First-principles data

We ran DFT (LDA) on an atomically thin sheet of SnBiSbS₄ (remark: doubtful) and found that its IP is 6.0 eV.
We ran DFT-PBEsol on the (110) face of RuFe₂Ni (P4/mmm, no. 123) (slab thickness = 4.2 Å) and found that its DOS near EF (about ±0.2 eV) is 1.406 states/eV per atom, its spin polarisation in the vicinity of the Fermi level is 7.23 % and its highest spin magnetic moment among all atomic sites is 3.112 μB.
When a neutral Si-site vacancy (next to 1 Ge and 3 Sn) in ordered Sn₀.₁₂₅Ge₀.₆₂₅Si₀.₂₅ (P3m1, no. 156) (32 atoms per supercell, pure elements as reference) is calculated with DFT-PBE, the defect formation enthalpy ΔHf is 1.1 eV.
We ran DFT-PBE on a neutral Bi-site vacancy in ScBiFe₂O₆ (R3, no. 146) (supercell of 40 atoms) and found that its calculated maximum bandgap in the neighbourhood of the Fermi energy is 0.244 eV and its calculated occupied-unoccupied gap is 0.000 eV.
When a neutral Mo interstitial in WMoO4 (P-6m2) (24-atom cell) is calculated with r2SCAN+rVV10 (remark: doubtful: the moment doesn't fit the electron count, so bands are partly filled on this k-mesh), the total spin moment per cell is 1 μB and the highest spin magnetic moment among all atomic sites is 1.672 μB.
We ran SevenNet-0+D3(BJ) (machine-learned potential) on Sb₂OTe₂ (C2/m, no. 12) and found that its V/N is 26 Å³ per atom.
We ran DFT-PBEsol on a (001) film of TaW2 (about 14 Å thick ({110} on the underlying cubic axes), with Nb for the outermost W) and found that its ⟨dNN⟩ is 2.744 Å, its out-of-plane distance between the outermost atoms is 11.38 Å and its nearest-neighbor distance between a substituted site and the rest of the film is 2.814 Å.
When a neutral Ga-site vacancy in Ga₂Al₂SnO₈ (C2/m, no. 12) (supercell of 39 atoms) is calculated with DFT-r2SCAN, the total spin moment per cell is 3 μB and the highest spin magnetic moment among all atomic sites is 0.809 μB.